Calculated properties

| crystal | system | functional | remark | net Rh GPC at 200 °C [atoms/nm²] | net Rh GPC at 300 °C [atoms/nm²] | net Rh GPC at 400 °C [atoms/nm²] |
|---|---|---|---|---|---|---|
| thermal ALD of Rh on Rh(100) from Rh(C2H4)2Cp, then H2O | doses: 10 Pa for 2 s then 100 Pa for 10 s, with 5 s purges | a mean-field microkinetic model on optB88-vdW//rev-vdW-DF2 (worse than guessing on published processes) | this model missed its lab check; the precursor already loosens a ligand as it lands; the model has no sink for the precursor's carbon, so any that stays limits growth; saturation is unsure, as dense layers rebuild the surface; self-limited growth | 0.42 | 1.9 | 2.3 |